Calculated properties

Hg3Zn3S4Te2 in P3m1 by PET-OMat-S (machine-learned potential) → lowest zone-centre optic mode frequency (negative when imaginary) 12.65 cm⁻¹
cubic Au2CuSn in Fm-3m, no. 225, at 2 GPa by r²SCAN → lowest zone-centre optic mode frequency (negative when imaginary) 79.60 cm⁻¹
Mg6Pt2Ag in P-3m1 by MACE-MPA-0 (machine-learned potential) → lowest zone-centre optic mode frequency (negative when imaginary) 36.84 cm⁻¹
MgLa3O in Pm-3m by GGA-PBEsol → lowest zone-centre optic mode frequency (negative when imaginary) 76.06 cm⁻¹
TiV2Mn in Fm-3m by GGA-PBEsol → lowest zone-centre optic mode frequency (negative when imaginary) 233.7 cm⁻¹
hexagonal CdNi5 in P-62m, no. 189 by MACE-MPA-0 (machine-learned potential) → lowest zone-centre optic mode frequency (negative when imaginary) 110.2 cm⁻¹
hexagonal Zr5Tl in P-62m, no. 189 by PET-OMat-S (machine-learned potential) → lowest zone-centre optic mode frequency (negative when imaginary) 73.94 cm⁻¹
HfZrV4Mo2C6 in Pm by PET-OMat-S (machine-learned potential) → lowest zone-centre optic mode frequency (negative when imaginary) 80.09 cm⁻¹
cubic TiIr7 in Fm-3m, no. 225 by GFN1-xTB (tight binding) → lowest zone-centre optic mode frequency (negative when imaginary) 82.74 cm⁻¹
LiYCu4 in F-43m by PET-MAD-S 1.6 (machine-learned potential) → lowest zone-centre optic mode frequency (negative when imaginary) 123.1 cm⁻¹
orthorhombic Pb2CSn in Ama2, no. 40 by MACE-MPA-0 (machine-learned potential) → lowest zone-centre optic mode frequency (negative when imaginary) 17.25 cm⁻¹
rhombohedral LaMnP2 in R-3m, no. 166 by PET-OMat-S (machine-learned potential) → lowest zone-centre optic mode frequency (negative when imaginary) 123.3 cm⁻¹
Ta2NbMo3 in R-3m by HSE → lowest zone-centre optic mode frequency (negative when imaginary) 126.6 cm⁻¹
orthorhombic Fe3Co5 in Pmmm, no. 47 by MACE-MPA-0 (machine-learned potential) → lowest zone-centre optic mode frequency (negative when imaginary) 75.24 cm⁻¹
trigonal InGaAlN3 in P3m1, no. 156 by GGA-PBEsol → lowest zone-centre optic mode frequency (negative when imaginary) 91.98 cm⁻¹
La2RhIn4Ge2 in I4/mmm by GGA-PBEsol → lowest zone-centre optic mode frequency (negative when imaginary) 55.87 cm⁻¹
orthorhombic AlWN3 in Pmc2_1, no. 26 by GGA-PBEsol → lowest zone-centre optic mode frequency (negative when imaginary) 61.76 cm⁻¹, strong-absorption onset (α = 10 μm⁻¹) 1.835 eV, R at 589 nm 29.18 %, n at 589 nm 3.076, k (589 nm) 0.872, n at 193 nm 2.202
orthorhombic MnRhNiIn in Pmmm, no. 47 by r²SCAN → lowest zone-centre optic mode frequency (negative when imaginary) 111.7 cm⁻¹
monoclinic MgIn2Se2S2 in C2, no. 5 by MACE-MPA-0+D3(BJ) (machine-learned potential) → lowest zone-centre optic mode frequency (negative when imaginary) 69.70 cm⁻¹
cubic Ta3Hg in Pm-3n, no. 223 by vdW-DF-cx → lowest zone-centre optic mode frequency (negative when imaginary) 68.96 cm⁻¹
LuAu2 in P6/mmm by GGA-PBEsol → lowest zone-centre optic mode frequency (negative when imaginary) 49.97 cm⁻¹
orthorhombic HgMg2Te3 in Imm2, no. 44 by r²SCAN → lowest zone-centre optic mode frequency (negative when imaginary) 30.68 cm⁻¹
tetragonal TaCuGa2 in P4/mmm, no. 123 by PET-OMat-S (machine-learned potential) → lowest zone-centre optic mode frequency (negative when imaginary) 103.0 cm⁻¹
orthorhombic Ta5V3N8 in Amm2, no. 38 by MACE-MPA-0 (machine-learned potential) → lowest zone-centre optic mode frequency (negative when imaginary) 79.38 cm⁻¹